4H-SiC, B–O defect pair (B_Si–O_C), 4H polytype, charge 0, spin 1/2, on the hexagonal site of C and the quasi-cubic site of Si, about Cs symmetry, nucleus: B with 3 C at 1.65 Å, part of the defect and with the most spin | DD-PBE0 on HSE06 geometries | isotropic hyperfine parameter a for ¹¹B 31.3 MHz | dipolar hyperfine coupling T of ¹¹B (A∥ = a_iso + 2T) 16.6 MHz | C_Q(¹¹B) 2.51 MHz | Voronoi spin population of the atom 0.252 electrons
α-quartz SiO2 (P3221), B–C defect pair (B_Si–C_Si), charge 0, spin 1/2, about C1 symmetry, nucleus: B with 3 O at 1.36 to 1.37 Å, part of the defect, 3.97 Å from the atom with the most spin | PBEsol on HSE06 geometries | isotropic hyperfine parameter a for ¹¹B -0.01 MHz | dipolar hyperfine coupling T of ¹¹B (A∥ = a_iso + 2T) 0.34 MHz | C_Q(¹¹B) 3.04 MHz | Voronoi spin population of the atom 0.000 electrons
Si, B-vacancy complex (B_Si–V_Si), charge 0, spin 1/2, about Cs symmetry, nucleus: B with 3 Si at 2.03 to 2.04 Å, part of the defect, 4.37 Å from the atom with the most spin | HSE (remark: in a test radical the isotropic part was over 25% off the all-electron value) | isotropic hyperfine parameter a for ¹¹B 0.75 MHz | dipolar hyperfine coupling T of ¹¹B (A∥ = a_iso + 2T) 0.57 MHz
h-BN (P63/mmc), vacancy of N next to interstitial H, at the measured lattice, charge -1, spin 1/2, about Cs symmetry, nucleus: B with 3 N at 1.42 to 1.43 Å, 2.39 Å from the atom with the most spin | DD-PBE0 on HSE06 geometries | isotropic hyperfine parameter a for ¹¹B 5.32 MHz | dipolar hyperfine coupling T of ¹¹B (A∥ = a_iso + 2T) 3.54 MHz | C_Q(¹¹B) 3.61 MHz | Voronoi spin population of the atom 0.051 electrons